AM05 run on rock-salt PbSe, neutral interstitial Pb, 32 atoms per supercell (remark: doubtful) finished: net spin magnetic moment per cell = 0.500 Bohr magnetons, largest single-site spin moment (m_max) = 0.028 Bohr magnetons
r²SCAN run on Al₂GaScO₆ [#146], neutral interstitial Al, 40 atoms per supercell (remark: doubtful) finished: net spin magnetic moment per cell = 0.001 Bohr magnetons, largest single-site spin moment (m_max) = 0.001 Bohr magnetons
GGA-PBEsol run on K3AuO [Pm-3m], N substituting for O, 1 in 7 finished: net spin magnetic moment per cell = 1 Bohr magnetons
r²SCAN run on Ta₂O₅ [#65], N incorporated on the O sublattice (site 1 of 3), 1 in every 20 substituted finished: net spin magnetic moment per cell = 1 Bohr magnetons, largest single-site spin moment (m_max) = 0.626 Bohr magnetons
GGA-PBEsol run on ordered Mg₀.₂₅Zn₀.₇₅Te [#25], Sb incorporated on the Zn sublattice (site 2 of 2), 1 in every 12 substituted finished: net spin magnetic moment per cell = 1 Bohr magnetons, largest single-site spin moment (m_max) = 0.247 Bohr magnetons
r2SCAN+rVV10 run on wurtzite LiBr, neutral vacancy on the Li sublattice, 36 atoms per supercell finished: net spin magnetic moment per cell = 1 Bohr magnetons, largest single-site spin moment (m_max) = 0.147 Bohr magnetons
r²SCAN run on YSc2InN4 [I-4m2], neutral In vacancy, under -0.75% of biaxial strain in the (001) plane, 40-atom cell (remark: doubtful: the moment doesn't fit the electron count, so bands are partly filled on this k-mesh) finished: net spin magnetic moment per cell = 1.766 Bohr magnetons, largest single-site spin moment (m_max) = 0.229 Bohr magnetons
HSE run on ZnCdMgO₃ [#156], Cu incorporated on the Mg sublattice, biaxial ε_∥ = -1% on (0001), doping level 1/4 finished: net spin magnetic moment per cell = 1.007 Bohr magnetons, largest single-site spin moment (m_max) = 0.593 Bohr magnetons